Simulation summary

| Formula | Space group | Functional | Density [g/cm3] | Energy relative to competing phases [meV per atom] | Atomisation energy per atom [eV per atom] | measured |
|---|---|---|---|---|---|---|
| Hf₃N₄ | Pnma | r2SCAN meta-GGA | 11.97 | 83 | 7.25 | Hf3N4 (cubic (c-Hf3N4), I-43d): density 13.06 g/cm³ |
| Li₄Mg₂₄Zn₈Hf₃O₄₀ | P1 | r2SCAN meta-GGA | 4.98 | 67 | 5.10 | - |